[r²SCAN+rVV10] La3FeSb (Pm-3m): Fermi-level density of states g(EF) in the presence of SOC = 0.71 per eV per atom